| crystal | case | method | bismuth–fluorine distance (centre to ligand) [Å] | F–Bi–F valence angle [°] |
|---|---|---|---|---|
| gaseous BiF3⁺ | doublet, cation of: bismuth trifluoride | ωB97X-D3(BJ) | 1.953 | 106 |